Calculated properties

InGaZnO4 in a low-density amorphous state at 5.53 g/cm³, O atom (neighbours Ga at 1.90 Å (which has 5 O), Zn at 2.03 Å (5 O), In at 2.11 Å (3 O), Ga at 2.30 Å (5 O); 4.08 Å from the defect) at an O vacancy holding one H (charge 0; as H on metal; the missing O was bonded to 2 In, 1 Ga and 1 Zn; nearest metals Zn at 1.6 Å, In at 2.1 Å, In at 2.7 Å, Ga at 3.2 Å and Zn at 3.5 Å) | LAK on r2SCAN geometries (remark: a learned potential made the glass; this form is never the stable one in HSE06) | net s spin on the atom (in its PAW sphere) 0.003 electrons | net p spin on the atom (in its PAW sphere) 0.060 electrons